Q: What does HSE06 give for the (11-20) surface of LaSnSbO6 (P312) (5.3 Å film)?
A: The ionization potential is 8.07 eV.